Within r²SCAN, CoCrP2 (110) in Pmc2_1 (8.2 Å slab) is found to have a WF of 5.26 eV.

Sr2MgPd3Ge4 in C222 was studied in r²SCAN, where its electronic DOS in a window of about ±0.4 eV centered on the Fermi energy equals 0.455 states/eV per atom.

Within PBEsol, InSiO3 in P-31m is found to have a Debye temperature (elastic) of 467.9 K.

MoRu2Ni2 (110) in I4mm (7.4 Å slab) was studied in HISS (remark: doubtful: it includes the strain energy of another functional's geometry), where its surface energy equals 2.70 J/m².

FeAsP in P2/m was studied in PBEsol+DMFT, where its largest local d moment surviving at long times in the paramagnet equals 0.177 μB and its maximum equal-time d-shell moment equals 1.608 μB.

YZr5Ti6Ir6 in P-1 (far pair) was studied in r2SCAN+D3(BJ) (remark: doubtful: it includes the strain energy of another functional's geometry), where its defect pairing energy (negative when pairing is favourable) equals 0.004 eV.

A substitutional Zn impurity at the Bi site (next to 3 Bi) in Bi3Te2S in P-3m1 (x_Zn = 5.56%) was studied in PBEsol+D3(BJ) (remark: doubtful: the moment doesn't fit the electron count, so bands are partly filled on this k-mesh), where its total spin moment m_s of the cell equals 0.517 μB and its largest local magnetic moment (spin contribution) equals 0.036 μB.

Within r²SCAN, a (100) film of YRu2GeSi (about 8 Å thick) is found to have a WF of 4.43 eV.

Within PBEsol, the (101) surface of Zr2TiGa2 in P4/mbm (8.3 Å film) is found to have a mean distance to the closest neighbouring atom of 2.661 Å, an extent of the slab's atomic coordinates along the surface normal of 7.242 Å and a shortest nearest-neighbor distance of 2.549 Å.

B substituting for Be in BeCdSe2 in I-42d (1 in 8) was studied in PBEsol, where its substitutional energy equals 3.29 eV.

Within HLE16, Sc2CrH6 (111) in Fm-3m (15.0 Å slab) is found to have an E_vac − E_VBM of 3.85 eV.

Within r²SCAN, the (110) surface of MnRhPtAl in F-43m (4.3 Å film) is found to have a magnetic moment per atom of 1.16 μB/atom.

CaCuIn2 (010) in Cmcm (10.6 Å slab) was studied in HSE06 (remark: doubtful: it includes the strain energy of another functional's geometry), where its surface energy equals 0.64 J/m².

UGeTe in I4/mmm was studied in LDA, where its electronic DOS in a window of about ±0.4 eV centered on the Fermi energy equals 2.166 states/eV per atom, its DOS spin polarization near E_F equals 70.21 % and its largest local magnetic moment (spin contribution) equals 1.603 μB. Experiment gives UGeTe (I4/mmm) an ordered moment of 1.5 μB (UGeTe type, for U).

Within MACE-MPA-0 (machine-learned potential), neutral interstitial O in Ga3AlP2As2 in Amm2 (pure-element reservoirs, 32-atom supercell) is found to have a formation energy of -2.19 eV.

Pb3SnSe4 (100) in I4/mmm (15.2 Å slab) was studied in r²SCAN, where its mean distance to the closest neighbouring atom equals 2.927 Å, its extent of the slab's atomic coordinates along the surface normal equals 12.20 Å and its shortest nearest-neighbor distance equals 2.824 Å.